Crystal; Case; Functional; Remark; Result
the intermediate in the aqueous cleavage of the Si-O bond of Si(OH)2F-OSi(OH)3 (a cluster model of SiO2) by acid hydrolysis with H3O⁺; "no further explicit waters, etchant at 1 mol/L, associative path; at this point: adduct"; B3LYP-D4/C-PCM; -; Si-O distance (bond to the leaving group) 1.880 Å
second intermediate in the aqueous cleavage of the Si-O bond of Si(OH)F2-OSi(OH)3 (a cluster model of SiO2) by two HF; "3 further explicit waters, etchant at 1 mol/L, its parts already together, associative path; at this point: adduct"; B3LYP-D4/C-PCM; -; Si-O distance (bond to the leaving group) 1.629 Å
IM2 in H2O-driven scission of the Si–O bond of the SiO2 model cluster Si(OH)2F–OSiH3 in water; "4 further explicit waters, in pure water, associative path; at this point: adduct"; B3LYP-D4/C-PCM; -; Si-O distance (bond to the leaving group) 1.765 Å
third transition state in the aqueous cleavage of the Si-O bond of Si(OSiH3)2(O⁻)-OSiH3 (a cluster model of SiO2 in an alkali) by acid hydrolysis with H3O⁺; "3 further explicit waters, etchant at 1 mol/L, associative path; at this point: H transfer"; B3LYP-D4/C-PCM; -; "Si-O distance (bond to the leaving group) 1.854 Å; magnitude of the imaginary frequency 540 cm-1"
the intermediate in the aqueous cleavage of the Si-O bond of Si(OH)-O at a corner of the cage Si4O6, whose other corners bear H (a cluster model of SiO2) by water (helped by H3PO4); "3 further explicit waters, etchant at 1 mol/L, associative path; at this point: adduct"; B3LYP-D4/C-PCM; -; Si-O distance (bond to the leaving group) 1.697 Å
second intermediate in the aqueous cleavage of the Si-O bond of SiF3-OGa(OH)2(H2O) (a cluster model of a silicate of Ga) by HF with H3O⁺; "3 further explicit waters, etchant at 1 mol/L, its parts already together, associative path; at this point: adduct"; B3LYP-D4/C-PCM; -; Si-O distance (bond to the leaving group) 1.693 Å
second transition state in the aqueous cleavage of the Si-O bond of Si(OSiH3)2(O⁻)-OSiH3 (a cluster model of SiO2 in an alkali) by OH⁻; "3 further explicit waters, etchant at 1 mol/L, associative path; at this point: Si-O breaks"; B3LYP-D4/C-PCM; continuum solvation is poor at so high a charge; "Si-O distance (bond to the leaving group) 2.239 Å; magnitude of the imaginary frequency 174 cm-1"
gas-phase conversion of SiH2I2 to SiHI2OOH via protonolysis by H2O2 with release of H2; -; ωB97X-D3(BJ); -; "Si-O distance (new bond in the first product) 1.67 Å; Si-O Mayer bond order (new bond in the first product) 1.23; Hirshfeld charge on the Si in the first product 0.30 e; H-H distance (new bond in the second product) 0.76 Å; H-H Mayer bond order (new bond in the second product) 1.00"
intermediate in the aqueous cleavage of the Si-O bond of Si(OH)3-OH by water; "2 further explicit waters, in pure water, associative path; at this point: adduct"; B3LYP-D4/C-PCM; -; Si-O distance (bond to the leaving group) 1.736 Å
the second transition state in the aqueous cleavage of the Si-O bond of Si(OSiH3)F2-OSiH3 (a cluster model of SiO2) by OH⁻; "1 further explicit water, etchant at 1 mol/L, associative path; at this point: Si-O breaks and H transfer"; B3LYP-D4/C-PCM; -; "Si-O distance (bond to the leaving group) 2.593 Å; magnitude of the imaginary frequency 126 cm-1"
first transition state (TS1) in the aqueous reaction of H2O with SiF3-OSi(OH)3 (SiO2 model cluster, Si-O bond cleavage); "6 further explicit waters, in pure water, associative path; at this point: Si-O forms"; B3LYP-D4/C-PCM; -; "Si-O distance (bond to the leaving group) 1.589 Å; magnitude of the imaginary frequency 130 cm-1; Si-O distance (forming bond) 2.274 Å; angle between the forming bond and the bond to the leaving group 83 degrees"
third transition state in the aqueous cleavage of the Si-O bond of SiF3-OTi(OH)3 (a cluster model of a silicate of Ti) by HF2⁻; "3 further explicit waters, etchant at 1 mol/L, associative path; at this point: 3 H transfers"; B3LYP-D4/C-PCM; -; "Si-O distance (bond to the leaving group) 1.791 Å; magnitude of the imaginary frequency 578 cm-1"
first transition state in the aqueous cleavage of the Si-O bond of SiH(CH3)2-OSiH3 (a cluster model of a silylated oxide or low-k film) by OH⁻; "3 further explicit waters, etchant at 1 mol/L, associative path; at this point: Si-O forms"; B3LYP-D4/C-PCM; -; "Si-O distance (bond to the leaving group) 1.715 Å; magnitude of the imaginary frequency 85 cm-1; Si-O distance (forming bond) 2.611 Å; angle between the forming bond and the bond to the leaving group 171 degrees"
transition state 4 for HF2⁻-mediated Si-O bond scission in Si(OSiH3)F2-OSiH3, a cluster model of SiO2, in aqueous solution; "2 further explicit waters, etchant at 1 mol/L, associative path; at this point: Si-O breaks"; B3LYP-D4/C-PCM; -; "Si-O distance (bond to the leaving group) 2.908 Å; magnitude of the imaginary frequency 68 cm-1"
second intermediate in the aqueous cleavage of the Si-O bond of Si(OH)2F-OH by H2F3⁻; "3 further explicit waters, etchant at 1 mol/L, associative path; at this point: adduct"; B3LYP-D4/C-PCM; -; Si-O distance (bond to the leaving group) 1.877 Å
fourth transition state in the aqueous cleavage of the Si-O bond of Si(NH2)3-OSiH3 (a cluster model of silicon oxynitride) by HF with HCl; "3 further explicit waters, etchant at 1 mol/L, its parts already together, associative path; at this point: H transfer"; B3LYP-D4/C-PCM; -; "Si-O distance (bond to the leaving group) 1.870 Å; magnitude of the imaginary frequency 521 cm-1"
second transition state in the aqueous cleavage of the Si-O bond of Si(OH)3-OSi(NH2)3 (a cluster model of silicon oxynitride) by water; "3 further explicit waters, in pure water, associative path; at this point: 2 H transfers"; B3LYP-D4/C-PCM; -; "Si-O distance (bond to the leaving group) 1.674 Å; magnitude of the imaginary frequency 519 cm-1"
the second transition state in the aqueous cleavage of the Si-O bond of Si(OH)3-OH by water (helped by HF); "3 further explicit waters, etchant at 1 mol/L, associative path; at this point: H transfer"; B3LYP-D4/C-PCM; -; "Si-O distance (bond to the leaving group) 1.686 Å; magnitude of the imaginary frequency 341 cm-1"
first transition state in the aqueous cleavage of the Si-O bond of Si(NH2)2(OH)-OSiH3 (a cluster model of silicon oxynitride) by H2PO4⁻; "3 further explicit waters, etchant at 1 mol/L, associative path; at this point: Si-O forms and H transfer"; B3LYP-D4/C-PCM; -; "Si-O distance (bond to the leaving group) 1.643 Å; magnitude of the imaginary frequency 123 cm-1; Si-O distance (forming bond) 2.414 Å; angle between the forming bond and the bond to the leaving group 81 degrees"
the first intermediate in the aqueous cleavage of the Si-O bond of SiF3-OSi(OH)3 (a cluster model of SiO2) by water; "2 further explicit waters, in pure water, associative path; at this point: adduct"; B3LYP-D4/C-PCM; -; Si-O distance (bond to the leaving group) 1.623 Å
first transition state in the aqueous cleavage of the Si-O bond of SiF3-OAl(OH)3⁻ (a cluster model of a silicate of Al) by acid hydrolysis with H3O⁺; "3 further explicit waters, etchant at 1 mol/L, associative path; at this point: Si-O forms and H transfer"; B3LYP-D4/C-PCM; -; "Si-O distance (bond to the leaving group) 1.610 Å; magnitude of the imaginary frequency 601 cm-1; Si-O distance (forming bond) 1.906 Å; angle between the forming bond and the bond to the leaving group 91 degrees"
intermediate of the Si(OH)2F-OSi(OH)3 + F⁻ reaction (Si–O cleavage, aqueous, SiO2 cluster model); "2 further explicit waters, etchant at 1 mol/L, associative path; at this point: adduct"; B3LYP-D4/C-PCM; -; Si-O distance (bond to the leaving group) 1.668 Å